DFT (PBEsol) gives a sheet of MgSn2Ge3O6 (remark: doubtful: the cell and its end members may not have kept one structure) an enthalpy of mixing from the two-dimensional end members MgSn5O6 and MgGe5O6 of the same structure type of 2.728 meV atom⁻¹.

DFT (PBEsol) predicts that a 2D slab of Ge1 Mg1 O6 Sn4 (remark: doubtful: the cell and its end members may not have kept one structure) has an enthalpy of mixing from the two-dimensional end members MgSn5O6 and MgGe5O6 of the same structure type of 1.804 meV atom⁻¹.